La<sub>6</sub>PtI<sub>10</sub> (P-1) by DFT-HSE06 → theoretical bandgap energy 0.60 eV